DFT results

According to PET-OMat-S (machine-learned potential), the (001) facet of Cd1 Cl1 S2 Sb1 (Pnma) (6.4 Å film) has a surface energy of 0.27 J/m².
According to rVV10, the (001) facet of fcc Pd (17.6 Å film) (remark: doubtful: it includes the strain energy of another functional's geometry) has a surface energy of 1.81 J/m². When Pd (fcc, Fm-3m) is measured, the mean surface energy is 2.1 J/m².
At the PET-MAD-S 1.6+D3(BJ) (machine-learned potential) level, the (10-10) facet of Al2 Ga1 In1 O6 (P-3m1) (11.0 Å film) shows a surface energy of 1.46 J/m².
At the DFT-PBE level, the (11-20) surface of millerite (NiS) (R3m) (9.4 Å film) shows a surface energy of 0.69 J/m².
At the DFT (LDA) level, the (11-20) surface of Si2CGe (P3m1) (3.4 Å film) (remark: doubtful: it includes the strain energy of another functional's geometry) shows a surface energy of 0.56 J/m².
According to PET-OMat-S (machine-learned potential), the (001) facet of orthorhombic NiSi (Pnma) (8.3 Å film) has a surface energy of 1.81 J/m².
According to DFT-PBEsol, the (110) facet of Mn1 Te1 (Fm-3m) (3.9 Å film) (remark: not the ground state) has a surface energy of 0.50 J/m².
According to DFT-PBE, the (11-20) facet of Pb2 S1 Se1 (R-3m) (4.3 Å film) has a surface energy of 0.18 J/m².
At the DFT-PBEsol level, the (100) facet of Co1 Ge1 Pd1 (P4/nmm) (7.1 Å film) shows a surface energy of 1.85 J/m².
According to DFT-PBEsol, the (010) facet of fergusonite LaNbO4 (C2/c) (5.7 Å film) has a surface energy of 0.98 J/m².
At the PBE+D3(BJ) level, the (100) facet of Al1 As2 Ga2 Sb1 (I-4m2) (6.3 Å film) (remark: doubtful: it includes the strain energy of another functional's geometry) shows a surface energy of 0.80 J/m².
According to DFT-PBE, the (101) facet of Co1 Ni1 Si4 (P4/mmm) (12.4 Å film) has a surface energy of 1.30 J/m².
At the LAK level, the (11-20) facet of greenockite (CdS) (6.2 Å film) (remark: doubtful: it includes the strain energy of another functional's geometry) shows a surface energy of 0.52 J/m².
According to WC, the (110) facet of In1 Li3 (Fm-3m) (4.7 Å film) (remark: doubtful: it includes the strain energy of another functional's geometry) has a surface energy of 0.60 J/m².
According to revPBE+D3(BJ), the (11-20) surface of Ge3C (P3m1) (5.4 Å film) (remark: doubtful: it includes the strain energy of another functional's geometry) has a surface energy of 0.79 J/m².
According to MACE-MPA-0 (machine-learned potential), the (001) facet of Fe3 Mn2 (C2/m) (8.8 Å film) has a surface energy of 2.67 J/m².
At the DFT (LDA) level, the (100) facet of Hg4 Te5 Zn1 (Imm2) (6.7 Å film) shows a surface energy of 0.31 J/m².
According to non-SCC DFTB (tight binding), the (11-20) facet of C1 Si1 (R-3m) (6.2 Å film) has a surface energy of 2.33 J/m². Measurements on C1 Si1 (phase not stated) find a mean surface energy of 2.8 J/m² (ceramic).
According to DFT-PBE, the (110) facet of Au1 Co1 Mo1 Ti1 (P4mm) (9.0 Å film) has a surface energy of 1.76 J/m².
According to PBEsol+D3(BJ), the (100) facet of Mg1 O2 Pb1 (P4/nmm) (6.4 Å film) (remark: doubtful: it includes the strain energy of another functional's geometry) has a surface energy of 1.24 J/m².
At the SevenNet-l3i5 (machine-learned potential) level, the (010) facet of Co1 Ge1 Ni1 Si1 (Pmc21) (17.5 Å film) shows a surface energy of 1.66 J/m².
According to DFT-r2SCAN, the (110) facet of C49 TiSi2 (Cmcm) (10.3 Å film) (remark: doubtful: it includes the strain energy of another functional's geometry) has a surface energy of 1.95 J/m².
According to DFT-PBEsol, the (110) facet of B2 NiAl (Pm-3m) (6.1 Å film) has a surface energy of 1.82 J/m².
At the DFT-PBE level, the (11-20) facet of Al1 Ta1 (P-6m2) (5.9 Å film) shows a surface energy of 2.04 J/m².